1. monoclinic Na2CaSnSTe3 [Cm], ε_biax = +3% in the (100) plane: PBEsol strain energy Es 4.428 meV/atom, mean in-plane normal stress in the tension-positive convention 0.663 GPa
2. tetragonal ordered InP0.2As0.8 [I-4]: PBEsol elastic modulus C44 36.37 GPa, Poisson's ratio νH in the Hill approximation 0.296, hardness (Vickers, empirical estimate) 4.118 GPa, vL (polycrystal) 4.157 km s⁻¹, isotropic aggregate VS 2.239 km s⁻¹, Debye temperature from elastic constants 246.2 K